Simulation summary

NbWMo$_4$ in Cmm2 by r²SCAN+SOC => density of states within about 0.2 eV of the Fermi energy 0.472 states/eV per atom
CaSiO$_3$ in Cmcm by DFT (PBEsol) => E$_{form}$ -2.9 eV/atom; vs experiment: CaSiO3 (phase not stated): formation enthalpy = -1584 kJ/mol (298 K)
CuGaBr$_4$ in I$\bar{4}$ by MGGAC => calculated largest energy gap near the Fermi level 2.547 eV, calculated HOMO-LUMO gap 2.547 eV
Zr$_4$AuSnC$_2$ in P$\bar{6}$m2, neutral C vacancy (V$_{C}$), 32-atom supercell, referenced to the pure elements by MACE-MPA-0 (machine-learned potential) => defect formation energy 2.7 eV
Mg$_2$Zn$_3$S$_5$ in I$\bar{4}$m2, (100) facet, film thickness 7.7 Å by SevenNet-0 (machine-learned potential) => E$_{surf}$ 0.5 J/m2
YZnPS, sheet by r²SCAN+D3(BJ)-ATM => conduction band minimum below the vacuum level 5.0 eV
K2MgH4 in I4/mmm, (001) surface, 20.1 Å film by SevenNet-0 (machine-learned potential) => E$_{surf}$ 0.1 J/m2
FeAu$_2$Zn in Fm$\bar{3}$m by MS2 => net magnetic moment μ 0.8 μ_B/atom